DFT results

formula & symmetry & system & method & result & lab value \\
\hline
Ag2CO3 & C2/c, no. 15 & - & HSE & computed min. direct gap 2.94 eV & - \\
Sc2IrPt3Ga2 & Pn-3m, no. 224 & - & GGA-PBE & volumetric mass density 12.90 g cm⁻³; energy relative to the most stable decomposition products 60 meV per atom; E_coh per atom 5.55 eV atom⁻¹; N(E_F) 0.63 per eV per atom & - \\
Li2SnF6 & P-31m & - & GGA-PBE & volumetric mass density 4.01 g cm⁻³; E_coh per atom 4.21 eV atom⁻¹ & - \\
Sm5MgBi3 & P63/mcm, no. 193 & - & GGA-PBEsol & volumetric mass density 9.27 g cm⁻³; N(E_F) 0.98 per eV per atom & - \\
Y2WO6 & C2/c, no. 15 & - & GGA-PBE & formation enthalpy -3.03 eV atom⁻¹ & Y2WO6 (P2/c): formation enthalpy -2929 kJ/mol \\
K3B6O10Cl & R3m, no. 160 & - & r²SCAN & formation enthalpy -2.56 eV atom⁻¹ & - \\
NaPt2B2 & Fddd & - & r²SCAN & volumetric mass density 9.70 g cm⁻³; energy relative to the most stable decomposition products 48 meV per atom; E_coh per atom 5.30 eV atom⁻¹; N(E_F) 0.27 per eV per atom & - \\
Cr2O3 & R-3c, no. 167 & bands: r2scan & constrained RPA (on r2SCAN's bands without spin) & U_cRPA (frontier d bands) 3.2 eV; J_H (cRPA, frontier d bands) 0.48 eV; cRPA U/W ratio of the frontier d bands 1.38; ratio of the intersite electron-transfer energy cost to the hopping-induced orbital broadening 1.81 & - \\